DFT results

At the PET-OMat-S (machine-learned potential) level, tetragonal Nb₂IrPt₅ [I4/mmm, #139] (-1% [100] uniaxial strain) shows a minimum optical phonon frequency ω_min at the Γ point (imaginary modes negative) of 63.25 cm^-1.
According to HSE06+BSE, trigonal cesium hafnium bromide [P-3m1, #164] has a ground-state direct-exciton binding energy of 1.433 eV, an energy of the first bright exciton of 3.372 eV and a RI at 589 nm (incl. excitons) of 2.064.